DFT results

formula	space group	system	theory	remark	surface energy [J/m2]	measured
tetragonal Ru-Co-Ga compound RuCoGa₂	P4/mmm	(110) slab, 8.2 Å slab	PBE	doubtful: it includes the strain energy of another functional's geometry	1.5	-
rhombohedral Li-Bi compound Li₅Bi	R32	(101̄0) slab, 9.1 Å slab	vdW-DF-cx	doubtful: it includes the strain energy of another functional's geometry	0.5	-
orthorhombic iron cobalt nickel boride Fe₂CoNiB₂	Fmm2	(110) slab, 3.6 Å slab	MACE-MPA-0 (machine-learned potential)	-	2.5	-
monoclinic TiGe₂O₆	C2/c	(001) slab, 7.9 Å slab	PBEsol	-	1.6	-
β-PtI₂	P2₁/c	(110) slab, 10.3 Å slab	PBE	doubtful: it includes the strain energy of another functional's geometry	0.2	-
Rh2O3(II)-type In₂O₃	-	(100) slab, 11.9 Å slab	PBEsol	-	1.2	-
hexagonal CaGa₂GeTe	P6₃mc	(112̄0) slab, 6.4 Å slab	PET-MAD-S 1.6 (machine-learned potential)	-	0.7	-
trigonal Co-Pd compound Co₂Pd	P3̄m1	(112̄0) slab, 5.1 Å slab	PET-OMat-S (machine-learned potential)	-	1.9	-
monoclinic Ru-Ni-Cu compound Ru₂Ni₂Cu	C2/m	(001) slab, 5.4 Å slab	PET-OMat-S (machine-learned potential)	-	3.1	-
cubic Ru-Fe-Pb compound Ru₂FePb	Fm3̄m	(110) slab, 11.0 Å slab	PBE	doubtful: it includes the strain energy of another functional's geometry	1.3	-
cubic lanthanum oxide LaO	Fm3̄m	(110) slab, 3.6 Å slab	MACE-MPA-0 (machine-learned potential)	-	0.8	-
tetragonal YZnAsO	P4/nmm	(100) slab, 5.9 Å slab	PBE	-	0.9	-
monoclinic cobalt nickel silicide CoNiSi₄	C2/m	(001) slab, 19.3 Å slab	MACE-MPA-0 (machine-learned potential)	-	1.6	-
marcasite-type RuSb₂	-	(010) slab, 6.7 Å slab	LAK	doubtful: it includes the strain energy of another functional's geometry	0.9	-
orthorhombic Ta-Mo compound TaMo	Cmmm	(010) slab, 11.6 Å slab	PBEsol	doubtful: it includes the strain energy of another functional's geometry	2.8	-
Ag2PdO2	Immm	(010) surface, 4.6 Å film	MACE-MPA-0 (machine-learned potential)	-	0.6	-
Ga5P2As3	R3m	(11-20) surface, 6.0 Å film	r2SCAN	doubtful: it includes the strain energy of another functional's geometry	0.8	-
α-cristobalite SiO2	P43212	(001) surface, 5.2 Å film	BKS (force field)	-	3.1	SiO2 (amorphous): mean surface energy 0.27 J/m² (surface enthalpy)
MgCdTe2	R3m	(11-20) surface, 7.0 Å film	r²SCAN+rVV10	doubtful: it includes the strain energy of another functional's geometry	0.4	-
orthorhombic ordered Zr₀.₅Ti₀.₅Si₂	F222	(110) slab, 6.4 Å slab	r2SCAN	doubtful: it includes the strain energy of another functional's geometry	2.1	-
GaAlNAs	P3m1	(11-20) surface, 5.3 Å film	PBE	-	0.3	-
chalcopyrite CuInS₂	I4̄2d	(110) slab, 7.8 Å slab	SCAN	doubtful: it includes the strain energy of another functional's geometry	0.5	-
trigonal cesium silver gallium chloride Cs₂AgGaCl₆	P3̄m1	(112̄0) slab, 14.8 Å slab	PBE	-	0.1	-
monoclinic Ni-Cu compound NiCu₂	C2/m	(100) slab, 11.4 Å slab	SevenNet-l3i5 (machine-learned potential)	-	2.0	-